Calculated properties

PBE gives PbSrHf2O6 (Pmm2) (+2.25% shear strain between [010] and [100]) (remark: doubtful) an average electron effective mass of 0.94 m₀.
PW91 predicts that monoclinic BaCaTi₂O₆ (Pm, No. 6) has an average electron effective mass of 0.75 m₀.
PBE gives Pb2TiSnO6 (Pmm2) an average electron effective mass of 0.61 m₀.
LDA predicts that K2Li8TaNbO10 (P1) (+0.8% biaxial strain in the (010) plane) (remark: doubtful) has an average electron effective mass of 4.78 m₀.
LDA predicts that LaScO3 (C2/m) (at 9 GPa) (remark: doubtful) has an average electron effective mass of 1.29 m₀.
PBE predicts that a 2D slab of GeSe (+3.2% in-plane biaxial strain) has an average electron effective mass of 0.26 m₀.
PBE+D3(BJ) gives orthorhombic LiBiSCl₂ (Cmcm, No. 63) an average electron effective mass of 0.41 m₀.
GLLB-SC gives orthorhombic PbZnSSe (Pmm2, No. 25) an average electron effective mass of 0.34 m₀.